Calculated properties

NiNbGe (I4/mmm) was studied in HSE06, where its theoretical band gap equals 0.00 eV. Al₂Cu₃Ti(101̄0) (P6₃/mmc) (3.5 Å film) was studied in SG4 (remark: doubtful: it includes the strain energy of another functional's geometry), where its surface energy equals 2.03 J/m2. AgAuPt₂Sc₄ (R3̄m) was studied in PBEsol (remark: without LO-TO splitting), where its highest zone-center phonon equals 239 cm-1. Pd₆La₂B(0001) (P3̄m1) (15.9 Å film) was studied in PBEsol, where its surface energy equals 0.98 J/m2. V5Te4 (I4/m) was studied in r2SCAN (remark: doubtful), where its formation energy equals -0.49 eV/atom. Within r2SCAN, a Mo-for-Ge substitution (Mo_{Ge}) in inverse Heusler CoFe₂Ge (12.5% Mo) is found to have a lattice constant a of 5.712 Å, a mean distance from the doped site to its 8 nearest neighbours of 2.478 Å and a change in volume per atom of 1.267 %. Within PBEsol, the (10-10) surface of Fe4Co (P-3m1) (4.2 Å film) (remark: doubtful: the cells may differ in a second way, such as a distortion that only some of them made, so their differences needn't come from the stated change) is found to have a work function of 4.72 eV. A neutral missing Pt atom (v_{Pt}) in ZnCu₆Pt (P4/mmm) (32-atom cell) was studied in HSE06, where its density of states within about 0.4 eV of the Fermi level equals 0.242 states/eV per atom. Within r2SCAN, Cr₃Ti₂Hf₂N₇ (R3m) (remark: doubtful) is found to have a density of states within about 0.4 eV of the Fermi level of 0.274 states/eV per atom, a spin polarisation near the Fermi level of -33.84 % and a largest spin moment on one atom of 2.464 μB. Within r2SCAN, Co₂IrW(010) (Cmcm) (8.9 Å film) is found to have a density of states within about 0.2 eV of the Fermi level of 0.610 states/eV per atom, a spin polarisation near the Fermi level of -5.61 % and a largest spin moment on one atom of 1.301 μB. Within HSE06, SnInPt₂Ba(010) (P2₁/m) (4.7 Å film) (remark: doubtful: it includes the strain energy of another functional's geometry) is found to have a surface energy of 0.68 J/m2. Within HISS, a thin (100)-oriented layer of SnRuCa (about 9 Å thick (on the ordered crystal's own axes)) is found to have a work function of 3.59 eV. Within PET-OMat-S (machine-learned potential), Fe2Co5NiPd4 (Cm) is found to have a formation energy of 0.02 eV/atom. SnGe₅(100) (Cmc2₁) (12.3 Å film, hydrogen-capped) was studied in r2SCAN, where its electron affinity equals 3.38 eV. Al₂IrSc(001) (Cmcm) (14.0 Å film) was studied in r2SCAN, where its mean distance to the nearest neighbour equals 2.536 Å, its distance between the film's outermost nuclei equals 13.11 Å and its shortest distance between two atoms equals 2.429 Å. A neutral O vacancy (next to 3 Pt) in a sheet of MnPt3O8 (36-atom cell) was studied in HSE06 (remark: not the ground state), where its theoretical widest gap near the Fermi level equals 2.519 eV, its theoretical gap between filled and empty levels equals 2.519 eV, its net spin moment of the cell equals 9 μB and its largest spin moment on one atom equals 3.120 μB. Cu₂Pt₃(101̄0) (P3̄m1) (9.4 Å film) was studied in r2SCAN+SOC, where its density of states within about 0.2 eV of the Fermi level equals 0.842 states/eV per atom. A thin (010)-oriented layer of HCdOF (about 11 Å thick (on the ordered crystal's own axes)) was studied in PBEsol, where its theoretical band gap equals 2.10 eV. Within HSE12, Ga₆Mn₅ (Immm) is found to have a theoretical band gap of 0.00 eV. Within optPBE-vdW, a neutral Co antisite on the Ni site (Co_{Ni}) in NiCo₂Ta (P4/mmm) (32-atom cell, from the pure elements) (remark: doubtful: it includes the strain energy of another functional's geometry) is found to have a formation energy of 0.12 eV. Fe substituting for Nb in rock-salt NbC (Fm-3m) (1 in 27) was studied in HSE12s, where its density of states within about 0.4 eV of the Fermi level equals 0.282 states/eV per atom, its spin polarisation near the Fermi level equals -4.17 %, its net spin moment of the cell equals 4.593 μB and its largest spin moment on one atom equals 3.893 μB. NbTiSi(101̄0) (P6̄2m) (5.9 Å film) was studied in r2SCAN, where its surface energy equals 2.67 J/m2. A Nb-for-Mo substitution (Nb_{Mo}) (next to 4 Se and 2 Te) in a sheet of VMo₂Se₅Te (1 in 6) was studied in r2SCAN, where its net spin moment of the cell equals 2.024 μB and its largest spin moment on one atom equals 0.977 μB. Hg substituting for Al (site 1 of 4) in CuAl3 (R-3m) (1 in 24) was studied in HSE06, where its density of states within about 0.4 eV of the Fermi level equals 0.318 states/eV per atom. The (110) surface of CsAu2P (Cmcm) (8.7 Å film) was studied in GAM, where its ionization potential equals 3.44 eV. Within PBEsol, Au₃InSbBi(010) (P2₁/m) (4.1 Å film) is found to have a work function of 4.35 eV. A Zr-for-Li substitution (Zr_{Li}) in dilithium oxide (Li₂O) (Fm3̄m) (1 in 32) was studied in SCAN+rVV10 (remark: doubtful: it includes the strain energy of another functional's geometry), where its substitution energy equals 6.96 eV. A Sb-for-Si substitution (Sb_{Si}) in Ni₂ZrSi₂ (I4/mmm) (1 in 10) was studied in HSE06, where its density of states within about 0.4 eV of the Fermi level equals 0.364 states/eV per atom. A neutral Ta antisite on the Hf site (Ta_{Hf}) in AuTaHf₂ (P4/mmm) (32-atom cell) was studied in PBEsol (remark: doubtful: it relaxed to a cell whose proportions differ from the given one's by over 8%), where its density of states within about 0.4 eV of the Fermi level equals 0.934 states/eV per atom. Within PET-MAD-S 1.6 (machine-learned potential), Se substituting for Te (next to 3 Mo) in WMoTe4 (P-6m2) (1 in 16) (remark: doubtful: it includes the strain energy of another functional's geometry) is found to have a substitution energy of -0.57 eV. Co₂Fe (C2/m) was studied in r2SCAN, where its volume equals 11.3 Å³/atom. In substituting for Ga in Ba2GaBi5 (I4mm) (1 in 4) was studied in HSE06, where its substitution energy equals -0.59 eV.